{"compound": "ZnRu3Hf8", "space_group": "P4/mmm", "method": "r²SCAN", "ΔH_f [eV atom⁻¹]": -0.4}
{"compound": "CsTmTe2", "space_group": "R-3m", "method": "GGA-PBEsol", "ΔH_f [eV atom⁻¹]": -1.2}